Crystal, Space group, Case, Theory, Remark, Result
rhombohedral ordered CdS0.5Se0.5, #166, -, GGA-PBE, -, volume 22.6 Å³ per atom
trigonal Cd6S5Te, #156, under biaxial strain of -1.5% in the (0001) plane, GGA-PBEsol, -, lattice constant a 4.131 Å; lattice constant c 20.94 Å; density 5.165 g/cm³; mean distance to the nearest neighbour 2.536 Å; shortest distance from Cd to its first shell of neighbours 2.491 Å; longest distance from Cd to its first shell of neighbours 2.803 Å
monoclinic VW2Si3, #8, -, GGA-PBEsol, -, volume 13.9 Å³ per atom
rhombohedral Ti8C5, #166, under biaxial strain of +3% in the (0001) plane, r²SCAN, -, "density of states within about 0.4 eV of the Fermi level 0.484 states/eV per atom; energy relative to the unstrained cell 27.64 meV/atom; mean in-plane stress, positive in tension 11.53 GPa"
trigonal ZrHf2O6, #164, pressure: 10 GPa, r²SCAN, -, hole mass (harmonic mean over directions) 0.705 m_e
monoclinic ZnSiO3, #12, -, AM05, doubtful, hole mass (harmonic mean over directions) 1.188 m_e
cubic AlRu2Mo, #225, pressure: 9 GPa, PET-OMat-S (machine-learned potential), -, volume 13.8 Å³ per atom
orthorhombic CdCaPI, #25, pressure: 1 GPa, r²SCAN, -, theoretical band gap 1.56 eV
monoclinic Cd5PbS2Se4, #8, uniaxially strained by -1.5% along [010], r²SCAN, -, volume 29.0 Å³ per atom
tetragonal TaTiBa2O6, #123, under biaxial strain of -3% in the (001) plane, PBE+rVV10L, -, "density of states within about 0.2 eV of the Fermi level 0.226 states/eV per atom; energy relative to the unstrained cell 31.18 meV/atom; mean in-plane stress, positive in tension -12.92 GPa"
tetragonal MnIr, #123, under biaxial strain of +1.2% in the (001) plane, GGA-PBEsol, -, "density of states within about 0.4 eV of the Fermi level 1.000 states/eV per atom; largest spin moment on one atom 2.210 μB; energy relative to the unstrained cell 4.422 meV/atom; mean in-plane stress, positive in tension 4.864 GPa"
hexagonal Pt2GdC, #180, -, PBE+U, -, volume 16.7 Å³ per atom